gas-phase DEA reaction VOBr2 + e⁻ → VBr2⁻ + O
functional: r2SCAN-D4//ωB97X-D3(BJ)
remark: not checked against measurements
thermochemical threshold energy at 0 K: 4.48 eV